DFT results

When gaseous BiBr2 (name: bismuth dibromide) is calculated with ωB97M-V//ωB97X-D3(BJ), the change in cation energy upon geometry optimization from the neutral structure is -0.09 eV and the energy of the relaxed anion relative to the anion at the neutral geometry is -0.37 eV.
When gaseous AlMe2(dmp) (name: (3-dimethylaminopropyl)dimethylaluminium) is calculated with ωB97M-V//ωB97X-D3(BJ), the change in cation energy upon geometry optimization from the neutral structure is -1.01 eV.
We ran ωB97M-V//ωB97X-D3(BJ) on gaseous Ru(O)H2 (name: dihydridooxoruthenium) and found that its energy change of the cation on relaxation from the neutral geometry (with rearrangement) is -1.53 eV and its energy of the relaxed anion relative to the anion at the neutral geometry is -0.45 eV.
When gaseous SiMeI3 (name: triiodo(methyl)silane) is calculated with ωB97M-V//ωB97X-D3(BJ), the energy change of the cation on relaxation from the neutral geometry (with rearrangement) is -0.48 eV and the energy of the relaxed anion relative to the anion at the neutral geometry is -1.15 eV.